Calculated properties

According to HSE06, Sn2AsTe [R-3m] has an enthalpy of formation of -0.11 eV per atom. According to optPBE-vdW, Y₂Se₃ [No. 166] has an enthalpy of formation of -1.91 eV per atom. At the vdW-DF-cx level, Na₂Li₄AcScP₄ [No. 12] (remark: doubtful: it includes the strain energy of another functional's geometry) shows an enthalpy of formation of -0.84 eV per atom. At the HSE06 level, Zr₃C₂S [No. 194] (remark: doubtful: it includes the strain energy of another functional's geometry) shows an enthalpy of formation of -1.38 eV per atom. According to PET-MAD-S 1.6 (machine-learned potential), Mg₂PbSnS₄ [No. 10] has an enthalpy of formation of -1.08 eV per atom. At the BEEF-vdW level, In₄As₃P [No. 8] shows an enthalpy of formation of -0.21 eV per atom. At the PET-OMat-S (machine-learned potential) level, GaAlS3 [Cc] shows an enthalpy of formation of -0.87 eV per atom. At the TM level, ZrV₂B₂ [No. 139] shows an enthalpy of formation of -0.69 eV per atom.